Calculated properties

crystal & symmetry & case & theory & remark & result \\
\hline
AuPO2 & R-3m & - & DFT (PBEsol) & - & ΔH_f -0.34 eV atom⁻¹ \\
Bi2SeTe2 & - & ultrathin sheet & MS2 & - & harmonic mean of the directional hole effective masses 0.562 m_e \\
HfTa3Si4 & Pmm2 & - & DFT (PBE) & - & density 10.48 g/cm^3; avg. NN distance r_NN 2.674 Å; a-axis length 3.333 Å; b lattice parameter 8.029 Å; c-axis length 4.936 Å; average Ta-site bond length (12 nearest neighbors) 2.890 Å \\
B3P2As & I-4m2 & under uniaxial strain of +1% in the [100] direction, other dimensions fixed & r2SCAN meta-GGA & without LO-TO splitting & highest optical phonon frequency at Γ 785 cm-1 \\
Al3NPAs & P3m1 & -1% biaxial strain in the (0001) plane & DFT-LDA & - & mean atomic volume 16.9 Å3/atom \\
zinc-blende aluminium nitride & - & (111) plane strained biaxially by +1% & r2SCAN meta-GGA & - & frequency of the lowest Γ-point optical mode (negative values denote imaginary frequencies) 644.2 cm-1 \\
MgSnO2 & P2_1/m & - & r²SCAN+D3(BJ) & - & mean atomic volume 15.5 Å3/atom \\
SiGe & R3m & - & BLYP & - & computed minimum direct band gap 0.918 eV \\
Ag2S & P63/mmc & - & PW91 & doubtful & average DOS within approximately ±0.2 eV of the Fermi level 0.106 states/eV per atom \\
t-platinum dibismuthide & - & - & r2SCAN meta-GGA & - & average DOS within approximately ±0.4 eV of the Fermi level 0.403 states/eV per atom \\
L10 NiCu & P4/mmm & +1% uniaxial strain along [110], other dimensions held & DFT-LDA & - & avg. NN distance r_NN 2.452 Å; distance from nickel to the closest atom in its first coordination shell 2.452 Å; longest center-to-vertex distance in the Ni coordination polyhedron 2.472 Å \\
Ga5P2As3 & Imm2 & -1% axial strain in the [010] direction & DFT (PBEsol) & - & mean atomic volume 21.5 Å3/atom \\